BeZn$_5$Se$_2$Te$_4$ [P3m1] was studied in SCAN, where its harmonic mean of the directional hole effective masses equals 0.294 m_0.